Compound; Symmetry; Case; Functional; Remark; Result
(111) twin boundary in MnP-type NiSi with interstitial H; -; preferred interstitial site, areal solute density 1/1.14 nm⁻²; r²SCAN; not checked against measurements; segregation energy referenced to an interstitial site in bulk NiSi (negative values favor segregation) -0.81 eV
amorphous oxide with a metal composition of In:Ga:Zn = 1:2:1; -; O atom (bonded to 1 In, 1 Ga and 2 Zn at 1.96 to 2.17 Å), pristine structure from quench run 1; r²SCAN; "such values missed their lab check; a learned potential made the glass"; "¹⁷O quadrupole coupling constant (C_Q) 3.63 MHz; ηQ 0.79"
amorphous oxide with a metal composition of In:Ga:Zn = 3:1:2; -; "H atom (of a hydroxyl; nearest O at 0.967 and 2.26 Å; its O has Zn at 2.01 Å (which has 6 O), In at 2.18 Å (5 O), In at 2.36 Å (6 O)) at interstitial H (charge +1; as a hydroxyl; nearest metals Zn at 2.4 Å, In at 2.5 Å, Ga at 2.6 Å, Ga at 2.9 Å and In at 2.9 Å)"; LAK on r2SCAN geometries; "such values missed their lab check, which had only other elements; a learned potential made the glass; includes a lasting rearrangement of the glass"; "C_Q(²H) 0.298 MHz; ηQ 0.05"
the gas-phase dissociative electron attachment e⁻ + MgH(NHMe) → Mg(NHMe) + H⁻; -; -; r2SCAN-D4//ωB97X-D3(BJ); not checked against measurements; thermochemical threshold at 0 K 2.15 eV
YGaI; P-3m1; r2SCAN structure; r2SCAN + Boltzmann transport with a constant mean free path; "this method missed its lab check; without dispersion, so weakly bound layers or chains may lie too far apart; the bands' parts of the mean Hall coefficient nearly cancel, so unequal scattering could change even its sign; so anisotropic that a polycrystal's value can lie far from the mean"; "ordinary low-field Hall coefficient RH for B ∥ a at 295 K (negative for electrons) 60.1 ×10⁻¹⁰ m³/C; low-field ordinary RH (295 K, H ∥ c) -78.7 ×10⁻¹⁰ m³/C; low-field ordinary Hall constant at 295 K, averaged over field directions (positive if hole-like) 13.8 ×10⁻¹⁰ m³/C"
gas-phase reaction As(NHMe)3 → AsH(NHMe)2 + HN=CH2; -; -; PBE0-D3(BJ); -; "imaginary frequency of the transition state (absolute value) 578 cm-1; C···H separation in the TS structure for the bond undergoing scission 1.356 Å; As···N separation in the TS structure for the bond undergoing scission 2.501 Å; forming As-H bond length in the transition state 1.826 Å"
surface reaction of acac ligands with adsorbed CH3OH to adsorbed Hacac and CH3O on Ni(111); -; Hacac: acetylacetone (enol), acac: acetylacetonate; RPBE//rev-vdW-DF2; -; transition-state energy relative to the separately adsorbed reactants 0.44 eV
missing O atom near the interface of amorphous Al2O3 with amorphous InGaZnO4; -; in the amorphous InGaZnO4, 6.4 Å away from interface 1; TASK; "one site in one model; one charge is only metastable; the glass itself may hold the carrier; the defect moves or rebonds away from this site; a lower structure may be missing; the same calculation in HSE06 missed its lab check"; defect level (+2/+1) above EV of a-InGaZnO4 3.26 eV